Computed values

Within r2SCAN+rVV10, a slab model of the orthorhombic Pca21 ZrO$_2$ (001) surface (free-standing, 6 cation layers) (c-axis polarization, per 27 Å² cell: 1 extra NH$_2$⁻ on the positive side, 1 extra H⁺ on the negative side) (remark: not checked against measurements) is found to have a CN_eff (cation layer 1 from the polarization's positive face) of 5.4, a CN_eff (cation layer 2 from the polarization's positive face) of 6.8, a CN_eff (cation layer 3 from the polarization's positive face) of 6.7, a CN_eff (cation layer 4 from the polarization's positive face) of 6.8, a CN_eff (cation layer 5 from the polarization's positive face) of 6.6 and a CN_eff (cation layer 6 from the polarization's positive face) of 5.7.

a slab model of the monoclinic HfO$_2$ (111) surface (P21/c, free-standing, 5 cation layers) (1 HF(ads) per side per cell, cell area 49 Å²) was studied in r2SCAN+rVV10 (remark: not checked against measurements), where its effective coordination number in cation layer 1 from the surface, averaged over both faces equals 5.9, its effective coordination number in cation layer 2 from the surface, averaged over both faces equals 6.6 and its effective coordination number in cation layer 3 from the surface, averaged over both faces equals 6.8.

Within r2SCAN+rVV10, a slab model of the orthorhombic Pca21 Hf$_{0.5}$Zr$_{0.5}$O$_2$ (110) surface (free-standing, 8 cation layers) (polar direction c, Hf/Zr/Hf/Zr plane sequence, each surface loses 2 O per 37 Å² cell and gains 2 F per O lost) (remark: not checked against measurements) is found to have an effective coordination number in cation layer 1 from the surface, averaged over both faces of 5.6, an effective coordination number in cation layer 2 from the surface, averaged over both faces of 6.5, an effective coordination number in cation layer 3 from the surface, averaged over both faces of 6.6 and an effective coordination number in cation layer 4 from the surface, averaged over both faces of 6.7.